Compound	Space group	Theory	Electronic density of states near the Fermi level (within about 0.4 eV) [states/eV per atom]
Hf2N	Pnnm	BEEF-vdW	0.474
Mg$_{2}$RuPt$_{9}$	P4/mmm, tetragonal	GGA-PBEsol	0.967